DFT results

bismuth antimonate (BiSbO4) (P1, no. 1)
functional: BEEF-vdW
mixing enthalpy with respect to C2/c BiO2 and C2/c SbO2: -3.355 meV/atom